We ran DFT (r2SCAN) on Ir4GeAs3 (Pm) and found that its ΔH_f is -0.28 eV/atom.
We ran r2SCAN+rVV10 on K4BaY6S12 (No. 12) and found that its ΔH_f is -2.26 eV/atom.
When AgBe2AlTe4 (No. 31) is calculated with r2SCAN+rVV10, the ΔH_f is -0.40 eV/atom.
When La16SmIr15O48 (P-1) is calculated with r2SCANh, the ΔH_f is -2.35 eV/atom.
We ran DFT (r2SCAN) on SrSb(HTeO6)(OH)F (No. 14) and found that its ΔH_f is -1.72 eV/atom.
We ran DFT-PBEsol on TiO2 (P321) and found that its ΔH_f is -3.09 eV/atom. Experiment gives TiO2 (phase not stated) a formation enthalpy of -939.7 kJ/mol, or -3.246 eV/atom (298.15 K).
When BaHfF6 (No. 148) is calculated with DFT (r2SCAN), the ΔH_f is -4.16 eV/atom.
When RbTiTe2 (R-3m) is calculated with DFT-PBEsol, the ΔH_f is -0.81 eV/atom.
When Fe6O7 (C2) is calculated with r2SCAN+U+rVV10, the ΔH_f is -1.50 eV/atom.
When Sn2Se3 (Pnma) is calculated with r2SCAN+rVV10, the ΔH_f is -0.43 eV/atom.
We ran DFT (r2SCAN) on CuTi8N7 (No. 212) and found that its ΔH_f is -1.57 eV/atom.
When Ca6Dy4As6S3 (No. 12) is calculated with DFT (r2SCAN), the ΔH_f is -1.81 eV/atom.
We ran DFT (r2SCAN) on Pr3VO7 (No. 173) and found that its ΔH_f is -3.36 eV/atom.
When La2O(O2)2 (C2/m) (no spin) is calculated with DFT (r2SCAN), the ΔH_f is -2.63 eV/atom.
When Co3Pt (No. 10) is calculated with DFT (r2SCAN), the ΔH_f is -0.03 eV/atom.
We ran DFT (r2SCAN) on Cu14Al14TeS27 (No. 6) (no spin) and found that its ΔH_f is -0.93 eV/atom.